Calculations on Sc4C3 [I-43d] with G0W0 from r2SCAN yield a one-shot GW band gap of 0.99 eV.